Calculated properties

* triclinic F₆NaW (P1̄, no. 2): r2SCAN+U+rVV10 hole mass (along [111]) 27 m_e
* monoclinic CuNaSSe₂Zr (C2/m, no. 12): r2SCAN hole mass (along b) 0.20 m_e, hole mass (along c) 0.74 m_e
* TaIr2 (C2/m): r2SCAN states at Fermi level with spin-orbit coupling 0.62 per eV per atom, cohesive energy with spin-orbit coupling 7.43 eV/atom
* C24H22Cl2CoN6O2 (P-1): r2SCAN+rVV10 shifted to the HSE06 gap refractive index at 589 nm (at 29° from a) 1.66, refractive index at 589 nm (at 22° from b) 1.71, refractive index at 589 nm (at 32° from c) 1.84
* monoclinic B₂Co₂Nd (P2₁/c, no. 14): r2SCAN interband ε2 (0.5 eV) 59, interband ε2 (0.75 eV) 38, interband ε2 (1 eV) 33, interband ε2 (1.25 eV) 27, interband ε2 (1.5 eV) 29, interband ε2 (2 eV) 21
* orthorhombic CuS₄SnTi (Imma, no. 74): r2SCAN nearest neighbours (Cu–S) 2.30 Å, nearest neighbours (Ti–S) 2.44 Å, nearest neighbours (Sn–S) 2.60 Å
* monoclinic MgPS₂Se (C2/m, no. 12): r2SCAN+rVV10 electron mass (along a) 0.41 m_e, electron mass (along b) 0.49 m_e, electron mass (normal to the ab plane) 4.2 m_e
* hexagonal Hg₂INaO₂ (P6₂22, no. 180): r2SCAN mean Bader charge (Na) 0.89 e, mean Bader charge (Hg) 0.84 e, mean Bader charge (O) -1.03 e, mean Bader charge (I) -0.53 e